DFT results

PBE+U run on Pb3VO4F3 [R3] finished: highest spin magnetic moment among all atomic sites = 0.000 μ_B
r2SCAN meta-GGA run on K2CoNiO3 [C2/c] finished: highest spin magnetic moment among all atomic sites = 2.550 μ_B
r2SCAN meta-GGA run on trigonal NiBi₃O₆ [P31c, no. 159] finished: highest spin magnetic moment among all atomic sites = 1.670 μ_B
r2SCAN meta-GGA run on Sr5Fe2WO10 [I4/mmm] finished: highest spin magnetic moment among all atomic sites = 3.850 μ_B
PBE+U run on monoclinic MnMgGeO₅ [C2/c, no. 15] finished: highest spin magnetic moment among all atomic sites = 3.130 μ_B
PBE+U run on monoclinic Ga₂FeMn₅O₁₂ [Cm, no. 8] finished: highest spin magnetic moment among all atomic sites = 3.950 μ_B
r2SCAN meta-GGA run on rhombohedral Co₂SrK₂F₈ [R-3m, no. 166] finished: highest spin magnetic moment among all atomic sites = 2.700 μ_B
DFT (PBEsol) run on monoclinic Ni₃MnF₈ [P2/m, no. 10], biaxial ε∥ = -1.6%, (001) plane finished: highest spin magnetic moment among all atomic sites = 4.395 μ_B, strain energy = 2.310 meV atom⁻¹, average of the two in-plane principal stresses (tension taken as positive) = -1.744 GPa
r2SCAN meta-GGA run on trigonal Cd₂EuSb₂ [P-3m1, no. 164], P = 6 GPa finished: highest spin magnetic moment among all atomic sites = 6.862 μ_B
DFT-LDA run on tetragonal MnNi [P4/mmm, no. 123] finished: highest spin magnetic moment among all atomic sites = 2.556 μ_B
r2SCAN meta-GGA run on LuGdO3 [P3m1], on the lattice of LaGdO3 finished: highest spin magnetic moment among all atomic sites = 6.754 μ_B
WC run on A-type Gd₂O₃, biaxial ε∥ = +1%, (0001) plane finished: highest spin magnetic moment among all atomic sites = 7.005 μ_B
DFT (PBE) run on monoclinic FeCr₂As₁₂ [P2₁/c, no. 14] finished: highest spin magnetic moment among all atomic sites = 2.190 μ_B
r2SCAN meta-GGA run on rhombohedral Mn₃CoLi₂O₈ [R-3m, no. 166] finished: highest spin magnetic moment among all atomic sites = 2.334 μ_B
r2SCAN meta-GGA run on LiBiV2O7 [P21] finished: highest spin magnetic moment among all atomic sites = 0.000 μ_B
HSE06 hybrid DFT run on hexagonal VPbS₃ [P6₃/mmc, no. 194] finished: highest spin magnetic moment among all atomic sites = 1.447 μ_B